Calculated properties

Diffusion of interstitial carbon in Zr (P6₃/mmc) (highest saddle point for diffusion in the (001) plane, C coordinated by 6 Zr) was studied in DFT-r2SCAN, where its lower C vibrational frequency ħω normal to the jump path in a rigid host lattice equals 51 meV and its upper local-mode energy ħω_⊥ of carbon transverse to the path (frozen host) equals 74 meV. Within DFT-r2SCAN, diffusion of interstitial carbon in TaSi₂ (P6₂22) (C at the maximum of the energy profile for [001] diffusion, with 1 Si and 1 Ta as neighbors) is found to have a lower C vibrational frequency ħω normal to the jump path in a rigid host lattice of 41 meV and an upper local-mode energy ħω_⊥ of carbon transverse to the path (frozen host) of 132 meV. Interstitial C in TiN (Fm-3m) (most stable site, C takes a site of N and pushes that atom out, C next to 1 N, host N displaced off the lattice sites) was studied in DFT-r2SCAN, where its smallest ħω of the three localized C modes in a rigid host lattice equals 64 meV, its energy quantum of the second-highest of the three localised carbon vibrations with the host held fixed equals 64 meV and its highest of the three localised-mode energies of carbon (frozen host) equals 117 meV.